Calculations on a Ga atom (neighbours O at 1.90, 1.92, 1.94, 1.97 and 2.02 Å; nearest metal Ga at 2.83 Å) in amorphous InGaZnO4 (cooled at 270 K/ps) (defect-free, quenched sample 6) with r2SCAN (remark: not checked against measurements; a learned potential made the glass) yield an initial-state ΔBE(Ga 1s) vs. the Ga mean in the defect-free film of 0.18 eV.
With transition-state theory on rev-vdW-DF2//r²SCAN+rVV10, we obtain for HfCl4 adsorbed on a full inhibitor layer of acetic acid (bound by AcOH → C2H3O2* + ½ H2; 5.6 per nm²) on clean TiN(100) (1.78 nm² slab cell, gas phase at 10 Pa) (remark: not checked against measurements; with estimated vibrations) a lg θeq for molecular adsorption at 250 °C, with no reactions considered of -10.7.
With r²SCAN on r²SCAN+rVV10 geometries, we obtain for the reaction Si-H + HCl → Si-Cl + H2 of one molecule with one Si-H bond in hydrogenated amorphous silicon carbide (SiC:H) with 42% H (modelled as Si40C44H60) (at one 1.49 Å bond picked for a low transition state and for a low product, with the attacked Si bonded to 1 H and 3 C, and the leaving H to 1 Si) (remark: the same calculation in r2SCAN+rVV10 missed its lab check on reaction energies; the glass is a bond-switching model) a reaction energy (relative to the gas-phase molecule and pristine glass, by-product in the gas phase, negative if exothermic) of -0.91 eV.
Calculations on the *AlH(N(CH3)3) → *Al(N(CH3)3) + *H step on rhodium (111) with harmonic transition-state theory on rev-vdW-DF2 (remark: this method missed its lab check on barriers) yield a log10 of the backward rate constant in site⁻¹ s⁻¹ at 300 °C and unit coverages of 12.3.